Calculated properties

Crystal  Symmetry  System  Method  Remark  Result
BaCu2GeSeS3  P1  -  r2SCAN + SOC  The undoped crystal's own electrons and holes change the coefficient by 10 μV/K or more up to 10¹⁸ per cm³ at 900 K, and the second set's often at heavier doping and lower temperature too. Those values hang on the gap, and on giving electrons and holes the same relaxation time. r2SCAN usually makes a gap too narrow. HSE06 gives these bands a gap of 1.60 eV  electrical conductivity per relaxation time σ/τ of the undoped material in its most conductive direction at 600 K 0.0016 ×10¹⁸ per Ω m s; electrical conductivity per relaxation time σ/τ of the undoped material in its most conductive direction at 900 K 0.037 ×10¹⁸ per Ω m s; second-highest principal conductivity over scattering time at 600 K without doping 0.0014 ×10¹⁸ per Ω m s; second-highest principal conductivity over scattering time at 900 K without doping 0.032 ×10¹⁸ per Ω m s; undoped electrical conductivity normalised by relaxation time τ (third principal axis, 600 K) 0.0012 ×10¹⁸ per Ω m s; undoped electrical conductivity normalised by relaxation time τ (third principal axis, 900 K) 0.029 ×10¹⁸ per Ω m s
Rb6CaI8  R-3  -  r2SCAN+rVV10  without LO-TO splitting  highest Γ-point phonon frequency 172 cm^-1
LaMoO4Br  Pc  -  r2SCAN  signs depend on the cell's orientation  d11 0.0 pC/N; d12 -0.2 pC/N; d13 0.1 pC/N; d15 -2.0 pC/N; d24 -0.4 pC/N; d26 -0.5 pC/N
takedaite (Ca3(BO3)2)  -  -  r2SCAN  -  band center of the strongest IR absorption 1234 cm^-1; IR intensity of the most intense mode 3225 km/mol; total intensity of the IR-active modes 7956 km/mol; highest polar LO phonon frequency 1370 cm^-1
ZrSnTe4  Cmc2_1  -  r2SCAN + SOC  The undoped crystal's own electrons and holes change the coefficient by 10 μV/K or more up to 10¹⁹ per cm³ at 600 K and up to 10²⁰ at 900 K, and the second set's often at heavier doping and lower temperature too. Those values hang on the gap, and on giving electrons and holes the same relaxation time. r2SCAN usually makes a gap too narrow. HSE06 gives these bands a gap of 0.50 eV  thermopower of the undoped material at 300 K assuming DOS-proportional scattering 308 μV K⁻¹; thermopower of the undoped material at 600 K assuming DOS-proportional scattering 182 μV K⁻¹; thermopower of the undoped material at 900 K assuming DOS-proportional scattering 137 μV K⁻¹
Ba5Bi2O10  Cc  at 300 K  r2SCAN  -  50% quantile of the κL-weighted phonon frequency distribution for a 100 nm grain size 34 cm^-1; 90% quantile of the κL-weighted phonon frequency distribution for a 100 nm grain size 379 cm^-1
ReO2F3  P2_1/c  -  r2SCAN+rVV10 and r2SCAN  -  band center of the strongest IR absorption 1028 cm^-1; IR intensity of the most intense mode 271 km/mol; total intensity of the IR-active modes 1556 km/mol; highest polar LO phonon frequency 1080 cm^-1
Be2SnGeP4  I-4  -  r2SCAN  -  highest polar LO phonon frequency 609 cm^-1
CaMg2SbN  P4/mmm  -  r2SCAN  without LO-TO splitting  highest Γ-point phonon frequency 408 cm^-1
CoO2  C2/m  at 600 K  r2SCAN+U+rVV10  -  κL ∥ a (within one 100 nm grain) 64 W/(m·K); lattice contribution to the thermal conductivity along b within one grain of size 100 nm 54 W/(m·K); grain-interior phonon thermal conductivity parallel to c at 100 nm grain size 23 W/(m·K)
Ba2GeO4  Pnma  at 300 K  r2SCAN  -  κL ∥ a (within one 100 nm grain) 1.1 W/(m·K); lattice contribution to the thermal conductivity along b within one grain of size 100 nm 1.4 W/(m·K); grain-interior phonon thermal conductivity parallel to c at 100 nm grain size 1.5 W/(m·K)
Bi3NF6  Pbcm  -  r2SCAN  -  ε∞ 3.89; vibrational part of the static dielectric constant 22.2; index of refraction (n) 1.97; optical anisotropy Δn 0.141; R (below Eg) 0.107; αe 18.0 Å³ per formula unit
Tl2SnAs2S6  P-3  free holes  r2SCAN + SOC  The undoped crystal's own electrons and holes change the coefficient by 10 μV/K or more up to 10¹⁸ per cm³ at 900 K, and the second set's often at heavier doping and lower temperature too. Those values hang on the gap, and on giving electrons and holes the same relaxation time. r2SCAN usually makes a gap too narrow. HSE06 gives these bands a gap of 1.64 eV  Seebeck coefficient at 300 K and a carrier concentration of 1e+18 cm⁻³ 687 μV K⁻¹; Seebeck coefficient at 300 K and a carrier concentration of 1e+19 cm⁻³ 489 μV K⁻¹; Seebeck coefficient at 300 K and a carrier concentration of 1e+20 cm⁻³ 292 μV K⁻¹; Seebeck coefficient at 300 K and a carrier concentration of 1e+21 cm⁻³ 112 μV K⁻¹
Hf2SeS3  P-3m1  at 300 K  r2SCAN+rVV10  -  κL along a 12 W/(m·K); κL,b 12 W/(m·K); c-axis lattice thermal conductivity 2.7 W/(m·K)
cubic Cr3B7O13Cl boracite  -  -  r2SCAN+U  -  mean Cr on-site force constant 207 N/m; mean B on-site force constant 531 N/m; mean O on-site force constant 434 N/m; mean Cl on-site force constant 28 N/m
PdO2  P6_3mc  at 300 K  r2SCAN+rVV10  -  median mean free path of heat carriers 220 nm; median group speed of heat-conducting phonon modes 4.5 km/s; τ_median of heat-conducting phonons 31 ps